With ωB97M-V//ωB97X-D3(BJ), we obtain for the gas-phase reaction MnBr(CO)⁻ → Mn(CO) + Br⁻ (remark: not checked against measurements; spin-contaminated; the ion may have a lower form; a ligand is only loosely held, with no true bond) a dissociation energy (T = 0 K) of 1.19 eV.